Al3 Cu3 Ru1 (space group No. 160) by r2SCAN → a-axis lattice constant 2.750 Å, c 43.18 Å, mass density 6.566 g/cm3, mean nearest-neighbour distance 2.537 Å